Calculated properties

When initially bare Si(111), with adatoms and rest atoms (2×2), after adsorbing 3.9 HCl per nm² (1.53 nm² cell) is calculated with HSE06//r2SCAN+rVV10 (remark: a rebuilt layer, which a real surface needn't reach; r2SCAN+rVV10 missed its lab check on level shifts), the energy of the highest occupied electronic state in the slab's upper half, with the vacuum level at zero is -5.75 eV and the E$_{LUMO}$ − E$_{vac}$ for the upper half of the slab is -4.07 eV.

We ran r2SCAN+rVV10 on H-capped 4H-SiC(0001) with 3.1 H per nm² swapped for Br (one H on every top Si before exchange) (cell area 0.98 nm²) (remark: on the hexagonally stacked one of this polytype's two terraces; this method missed its lab check on level shifts) and found that its energy of the highest occupied electronic state in the slab's upper half, with the vacuum level at zero is -6.75 eV and its E$_{LUMO}$ − E$_{vac}$ for the upper half of the slab is -3.67 eV.

When H-passivated Ge(110) (one H per top Ge atom) in which 4.4 H/nm² have been swapped for Cl (cell area 1.36 nm²) is calculated with r2SCAN+rVV10 (remark: this method missed its lab check on level shifts), the energy of the highest occupied electronic state in the slab's upper half, with the vacuum level at zero is -5.58 eV and the E$_{LUMO}$ − E$_{vac}$ for the upper half of the slab is -4.51 eV.

When the clean AlN(10$\bar{1}$0) surface after uptake of 4.3 F atoms/nm² (cell area 0.93 nm²) is calculated with HSE06//r2SCAN+rVV10 (remark: a rebuilt layer, which a real surface needn't reach), the energy of the highest occupied electronic state in the slab's upper half, with the vacuum level at zero is -7.34 eV and the E$_{LUMO}$ − E$_{vac}$ for the upper half of the slab is -4.10 eV.

When β-Si$_3$N$_4$(10$\bar{1}$0) after N → 3 Br substitution at 3.0 sites/nm² on the clean surface (cell area 1.32 nm²) is calculated with HSE06//r2SCAN+rVV10 (remark: a rebuilt layer, which a real surface needn't reach; this coverage is unstable against its neighbours, or a lower structure was missed), the energy of the highest occupied electronic state in the slab's upper half, with the vacuum level at zero is -7.32 eV and the E$_{LUMO}$ − E$_{vac}$ for the upper half of the slab is -2.15 eV.

We ran r2SCAN+rVV10 on a rearranged form of bare monoclinic ZrO2(001), after replacing 0.9 O per nm² by S (cell area 1.07 nm²) and found that its energy of the highest occupied electronic state in the slab's upper half, with the vacuum level at zero is -7.09 eV and its E$_{LUMO}$ − E$_{vac}$ for the upper half of the slab is -3.70 eV.

We ran r2SCAN+rVV10 on the initially bare SrO-terminated tetragonal SrTiO$_3$(001) surface with 2 Br in place of each of 0.8 O per nm² (cell area 1.21 nm²) and found that its energy of the highest occupied electronic state in the slab's upper half, with the vacuum level at zero is -5.74 eV and its E$_{LUMO}$ − E$_{vac}$ for the upper half of the slab is -3.40 eV.

When the GaN(0001) slab with F at three per four uppermost Ga atoms, after 1.0 N per nm² were each swapped for 3 F (cell area 1.05 nm²) is calculated with HSE06//r2SCAN+rVV10 (remark: a rebuilt layer, which a real surface needn't reach; the polar slab has an unscreened field), the energy of the highest occupied electronic state in the slab's upper half, with the vacuum level at zero is -8.52 eV and the E$_{LUMO}$ − E$_{vac}$ for the upper half of the slab is -4.48 eV.